* Ca2TiIr3 (P63/mmc), neutral vacant titanium site (Va_{Ti}), 36-atom cell, chemical potentials of the pure elements: DFT (r2SCAN) defect formation energy 3.29 eV
* Co8Si3Ge (Pm): hybrid DFT (HSE06) (remark: doubtful: it includes the strain energy of another functional's geometry) Co2Si–Co2Ge mixing energy (Pnma endmembers as reference) 2.218 meV/atom
* Pd4Pt2AlIn (I4/mmm): SevenNet-0 (machine-learned potential) V/N 15.8 Å³/atom
* Ta5Cu4Ge4 (P-1), neutral N interstitial, 26-atom cell: HISS DOS within ~0.4 eV of EF 0.238 states/eV per atom
* Sr2Y2Au2Se3S3 (Pm): SOGGA11 (remark: doubtful: the cell and its end members may not have kept one structure) SrYAuSe3–SrYAuS3 mixing energy (P21/m endmembers as reference) 21.66 meV/atom
* RuCoCu, (10-10) thin film, about 9 Å thick, with palladium in place of the outermost copper: HISS computed band gap 0.00 eV
* MnNi3Zn2 (P-3m1), (10-10) surface, slab thickness = 10.4 Å: HSE12 net magnetization 0.99 μ_B/atom
* LaYRh2Ge4 (C2/m), tin incorporated on the germanium sublattice (Sn_{Ge}) (site 2 of 3), 1 out of 16: hybrid DFT (HSE06) DOS within ~0.4 eV of EF 0.296 states/eV per atom
* Ti2AlO (P63/mmc), neutral titanium on the aluminum site (Ti_{Al}), 32-site supercell: hybrid DFT (HSE06) DOS within ~0.4 eV of EF 0.364 states/eV per atom
* ZrCuGa (P-6m2), (11-20) surface, slab thickness = 8.3 Å: DFT (r2SCAN) (remark: doubtful: the cells may differ in a second way, such as a distortion that only some of them made, so their differences needn't come from the stated change) work function 4.36 eV
* Sr4Mg4Ga3Sn (Pm): SCAN+rVV10 (remark: doubtful: it includes the strain energy of another functional's geometry) formation energy per atom -0.43 eV per atom
* As2PS6 (P-31m): rev-vdW-DF2 V/N 20.3 Å³/atom